{"compound": "orthorhombic TiCs2Sb2", "space_group": "#72", "system": "neutral native Cs interstitial, 30-site supercell, all Δμ = 0 relative to the elemental phases", "method": "DFT-r2SCAN", "formation energy [eV]": 0.05}
{"compound": "orthorhombic VMgO3", "space_group": "#63", "system": "substitutional N impurity at the O site (2-fold site), site fraction 1/24", "method": "DFT-r2SCAN", "substitution energy [eV]": 3.55}
{"compound": "orthorhombic IrLa3O7", "space_group": "#63", "method": "DFT-HSE06", "magnetic moment [μB per atom]": 0.18}
{"compound": "In2Zr", "system": "(001) film, thickness ≈ 14 Å", "method": "DFT-HSE06", "calculated band gap [eV]": 0.00}